Ca2Ir2In, (100)-oriented film, ~10 Å thick, indexed on the ordered crystal's axes, outermost Ca replaced by Sr; DFT (PBEsol); density of electronic states g(E) within roughly 0.2 eV on either side of the Fermi level 0.541 states/eV per atom